Computed values

LDA (VWN) gives hexagonal Ti3Co3SiGe2 (space group P-6, no. 174) (remark: doubtful: it includes the strain energy of another functional's geometry) an energy of mixing from TiCoGe and TiCoSi in the P-62m structure of 4.480 meV/atom.